Computed values

According to PET-OMat-S (machine-learned potential), ZrN in P6_3/mmc has a lowest ω_opt(Γ) (< 0 if imaginary) of 167.1 cm⁻¹.